Computed values

[DFT (r2SCAN)] a-InGaZnO4, O atom (bonded to 3 In and 1 Zn; 2.54 Å from the defect) at an O vacancy holding two H (charge +2; as one H on metal and a hydroxyl; the missing O was bonded to 2 In, 1 Ga and 1 Zn; nearest metals Ga at 2.0 Å, In at 2.2 Å, Zn at 2.5 Å, In at 2.5 Å and Zn at 3.2 Å) (remark: such values missed their lab check; a learned potential made the glass): quadrupole coupling C_Q of ¹⁷O = -1.96 MHz, field-gradient asymmetry η = 0.58